| Compound | Space group | Case | Theory | Remark | Result |
|---|---|---|---|---|---|
| rutile SnO2 | - | Ga(Sn)–Sb(Sn) complex, lowest formation energy configuration for each q | DD-r2SCAN | the supercell may bias an open shell's anisotropy; not checked against measurements | lowest principal value of the force dipole tensor at defect charge q = +1, Fermi level at the top of the valence band (positive when it dilates the crystal) -15.4 eV; intermediate principal value of the elastic dipole tensor (positive = expansive) for charge state +1, Fermi level at the VBM -11.3 eV; highest principal component of the elastic dipole tensor, P_max (charge state +1, Fermi level at the valence band maximum, positive for expansion of the host) -0.8 eV |
| Ni | Fm-3m, cubic | Mg(Ni)–V(Ni) complex, in the lowest-energy configuration along its migration path | RPBE | this method missed its lab check | lowest eigenvalue of the elastic dipole tensor (positive for lattice expansion) -1.1 eV; intermediate eigenvalue of the elastic dipole tensor (positive for lattice expansion) 2.1 eV; highest principal component of the elastic dipole tensor, P_max (positive for expansion of the host) 3.3 eV |
| α-Al2O3 | R-3c, rhombohedral | Ga(Al)–La(Al) complex, lowest formation energy configuration for each q | DD-r2SCAN | not checked against measurements | lowest principal value of the force dipole tensor at defect charge q = -2, Fermi level at the top of the valence band (positive when it dilates the crystal) 23.0 eV; intermediate principal value of the elastic dipole tensor (positive = expansive) for charge state -2, Fermi level at the VBM 66.7 eV; highest principal component of the elastic dipole tensor, P_max (charge state -2, Fermi level at the valence band maximum, positive for expansion of the host) 78.2 eV |
| cubic Sc2O3 | Ia-3 | Al on Sc's site next to interstitial H, in its lowest form at each charge | hybrid DFT (HSE06) | not checked against measurements | lowest principal value of the force dipole tensor at defect charge q = +1, Fermi level at the top of the valence band (positive when it dilates the crystal) -8.9 eV; intermediate principal value of the elastic dipole tensor (positive = expansive) for charge state +1, Fermi level at the VBM -7.0 eV; highest principal component of the elastic dipole tensor, P_max (charge state +1, Fermi level at the valence band maximum, positive for expansion of the host) -3.6 eV |
| HfSiO4 | I4_1/amd, tetragonal | Fe(Hf) defect, lowest formation energy configuration for each q | DFT (r2SCAN) | the supercell may bias an open shell's anisotropy; not checked against measurements | lowest principal value of the force dipole tensor at defect charge q = -2, Fermi level at the top of the valence band (positive when it dilates the crystal) 5.0 eV; intermediate principal value of the elastic dipole tensor (positive = expansive) for charge state -2, Fermi level at the VBM 5.0 eV; highest principal component of the elastic dipole tensor, P_max (charge state -2, Fermi level at the valence band maximum, positive for expansion of the host) 9.4 eV |
| 4H-SiC | P6_3mc, hexagonal | vanadium dopant on a Si site next to an interstitial H atom, lowest formation energy configuration for each q | DFT (r2SCAN) | not checked against measurements | lowest principal value of the force dipole tensor at defect charge q = +2, Fermi level at the top of the valence band (positive when it dilates the crystal) 2.6 eV; intermediate principal value of the elastic dipole tensor (positive = expansive) for charge state +2, Fermi level at the VBM 13.7 eV; highest principal component of the elastic dipole tensor, P_max (charge state +2, Fermi level at the valence band maximum, positive for expansion of the host) 13.7 eV |
| Si2N2O | Cmc21 | F on O's site next to P on Si's site, in its lowest form at each charge | DFT (r2SCAN) | not checked against measurements | lowest principal elastic dipole moment at charge 0 (positive sign: defect expands the lattice) 4.0 eV; intermediate eigenvalue of the elastic dipole tensor in charge state 0 (positive for lattice expansion) 7.1 eV; maximum eigenvalue of the elastic dipole tensor Pij for q = 0 (positive = expansive) 11.6 eV |
| monoclinic Ga2O3 | - | C(O)–Ca(Ga) complex, lowest formation energy configuration for each q | DD-r2SCAN | the supercell may bias an open shell's anisotropy; not checked against measurements | lowest principal elastic dipole moment at charge 0 (positive sign: defect expands the lattice) 9.3 eV; intermediate eigenvalue of the elastic dipole tensor in charge state 0 (positive for lattice expansion) 20.8 eV; maximum eigenvalue of the elastic dipole tensor Pij for q = 0 (positive = expansive) 22.3 eV |
| cubic In2O3 | - | Zn(In)–Zr(In) complex, lowest formation energy configuration for each q | hybrid DFT (HSE06) | not checked against measurements | lowest principal elastic dipole moment at charge 0 (positive sign: defect expands the lattice) -5.8 eV; intermediate eigenvalue of the elastic dipole tensor in charge state 0 (positive for lattice expansion) -4.6 eV; maximum eigenvalue of the elastic dipole tensor Pij for q = 0 (positive = expansive) -4.3 eV |
| diamond cubic Si | Fd-3m, cubic | Ga(Si)–Sb(Si) complex, lowest formation energy configuration for each q | DD-r2SCAN | - | lowest principal elastic dipole moment at charge 0 (positive sign: defect expands the lattice) 8.3 eV; intermediate eigenvalue of the elastic dipole tensor in charge state 0 (positive for lattice expansion) 8.9 eV; maximum eigenvalue of the elastic dipole tensor Pij for q = 0 (positive = expansive) 8.9 eV |
| beta-Si3N4 | P63/m | Ti on Si's site next to a vacancy of N, in its lowest form at each charge | DD-r2SCAN | the supercell may bias an open shell's anisotropy; not checked against measurements | lowest principal elastic dipole moment at charge 0 (positive sign: defect expands the lattice) -1.4 eV; intermediate eigenvalue of the elastic dipole tensor in charge state 0 (positive for lattice expansion) 3.2 eV; maximum eigenvalue of the elastic dipole tensor Pij for q = 0 (positive = expansive) 5.7 eV |
| HfZrO4 | Pc | Sr on Hf's site next to a vacancy of O, an ordered alloy, in its lowest form at each charge | DD-r2SCAN | not checked against measurements | lowest principal value of the force dipole tensor at defect charge q = -2, Fermi level at the top of the valence band (positive when it dilates the crystal) 10.6 eV; intermediate principal value of the elastic dipole tensor (positive = expansive) for charge state -2, Fermi level at the VBM 17.1 eV; highest principal component of the elastic dipole tensor, P_max (charge state -2, Fermi level at the valence band maximum, positive for expansion of the host) 21.1 eV |
| zincblende GaP | F-43m, cubic | Ni(Ga) defect, lowest formation energy configuration for each q | hybrid DFT (HSE06) | not checked against measurements | lowest principal value of the force dipole tensor at defect charge q = -2, Fermi level at the top of the valence band (positive when it dilates the crystal) -5.2 eV; intermediate principal value of the elastic dipole tensor (positive = expansive) for charge state -2, Fermi level at the VBM -1.9 eV; highest principal component of the elastic dipole tensor, P_max (charge state -2, Fermi level at the valence band maximum, positive for expansion of the host) -1.9 eV |
| HfO2 | Pca21 | F on O's site next to Y on Hf's site, in its lowest form at each charge | hybrid DFT (HSE06) | the supercell may bias an open shell's anisotropy; not checked against measurements | lowest principal value of the force dipole tensor at defect charge q = +1, Fermi level at the top of the valence band (positive when it dilates the crystal) 5.5 eV; intermediate principal value of the elastic dipole tensor (positive = expansive) for charge state +1, Fermi level at the VBM 9.8 eV; highest principal component of the elastic dipole tensor, P_max (charge state +1, Fermi level at the valence band maximum, positive for expansion of the host) 16.0 eV |
| wurtzite ZnO | P6_3mc, hexagonal | N(O)–S(O) complex, lowest formation energy configuration for each q | hybrid DFT (HSE06) | not checked against measurements | lowest principal elastic dipole moment at charge 0 (positive sign: defect expands the lattice) 9.2 eV; intermediate eigenvalue of the elastic dipole tensor in charge state 0 (positive for lattice expansion) 13.1 eV; maximum eigenvalue of the elastic dipole tensor Pij for q = 0 (positive = expansive) 13.3 eV |
| cubic Y2O3 | Ia-3 | F on O's site next to Hf on Y's site, in its lowest form at each charge | DD-r2SCAN | the supercell may bias an open shell's anisotropy; not checked against measurements | lowest principal value of the force dipole tensor at defect charge q = -1, Fermi level at the top of the valence band (positive when it dilates the crystal) -0.8 eV; intermediate principal value of the elastic dipole tensor (positive = expansive) for charge state -1, Fermi level at the VBM 2.3 eV; highest principal component of the elastic dipole tensor, P_max (charge state -1, Fermi level at the valence band maximum, positive for expansion of the host) 6.9 eV |